{"formula": "alpha-Al2O3", "case": "point defect Be_Al, most stable geometry for each charge state", "xc": "DFT (r2SCAN)", "remark": "not checked against measurements", "ΔV_rel (q = +1, EF = EV) [Å^3]": 1.2, "relaxation volume for q = +1, EF at the CBM [Å^3]": 9.1}
{"formula": "orthorhombic HfO2", "sg": "Pca21", "case": "Ti_Hf-N_O, most stable geometry for each charge state", "xc": "DFT (r2SCAN)", "remark": "not checked against measurements", "ΔV_rel (q = +1, EF = EV) [Å^3]": -0.9, "relaxation volume for q = +1, EF at the CBM [Å^3]": 0.9, "linear strain dependence of the formation energy under in-plane biaxial tension on (001), defect charge +1, Fermi level pinned at the valence band edge [meV/%]": 62, "strain sensitivity of the charged-state formation energy at the VBM, q = +1, uniaxial tensile stress along [100], signed per unit tensile strain [meV/%]": 48}
{"formula": "4H-SiC", "sg": "P63mc", "case": "C on Si's site next to F on C's site, in its lowest form at each charge", "xc": "hybrid DFT (HSE06)", "remark": "not checked against measurements", "ΔV_rel (q = +1, EF = EV) [Å^3]": -2.8, "relaxation volume for q = +1, EF at the CBM [Å^3]": -2.4, "linear strain dependence of the formation energy under in-plane biaxial tension on (001), defect charge +1, Fermi level pinned at the valence band edge [meV/%]": -22, "minimum ∂E_form/∂ε over orientations, uniaxial tension along [100] with lateral relaxation, charge state +1, Fermi level at Ev [meV/%]": -38, "max ∂E_form/∂ε for [100] uniaxial stress, tension positive, maximum taken over orientations, charge state q = +1, εF = VBM [meV/%]": 48}
{"formula": "diamond cubic Si", "sg": "Fd-3m", "case": "In_Si-C_Si, most stable geometry for each charge state", "xc": "hybrid DFT (HSE06)", "ΔV_rel (q = -1, EF = EV) [Å^3]": -12.9, "relaxation volume for q = -1, EF at the CBM [Å^3]": -10.0, "linear strain dependence of the formation energy under in-plane biaxial tension on (001), defect charge -1, Fermi level pinned at the valence band edge [meV/%]": 99, "minimum ∂E_form/∂ε over orientations, uniaxial tension along [110] with lateral relaxation, charge state -1, Fermi level at Ev [meV/%]": 37, "max ∂E_form/∂ε for [110] uniaxial stress, tension positive, maximum taken over orientations, charge state q = -1, εF = VBM [meV/%]": 56}
{"formula": "wurtzite GaN", "sg": "P63mc", "case": "H_i-H_i, most stable geometry for each charge state", "xc": "DD-r2SCAN", "remark": "the pair may not be bound; not checked against measurements", "ΔV_rel (q = +2, EF = EV) [Å^3]": 11.9, "relaxation volume for q = +2, EF at the CBM [Å^3]": 24.0, "linear strain dependence of the formation energy under in-plane biaxial tension on (001), defect charge +2, Fermi level pinned at the valence band edge [meV/%]": -254, "minimum ∂E_form/∂ε over orientations, uniaxial tension along [100] with lateral relaxation, charge state +2, Fermi level at Ev [meV/%]": -102, "max ∂E_form/∂ε for [100] uniaxial stress, tension positive, maximum taken over orientations, charge state q = +2, εF = VBM [meV/%]": -77}
{"formula": "monoclinic InGaZnO4", "sg": "P2/m", "case": "point defect Mn_Ga, ordered cation arrangement, most stable geometry at each charge q", "xc": "DFT (r2SCAN)", "remark": "not checked against measurements", "ΔV_rel (q = +1, EF = EV) [Å^3]": 0.9, "relaxation volume for q = +1, EF at the CBM [Å^3]": 4.0}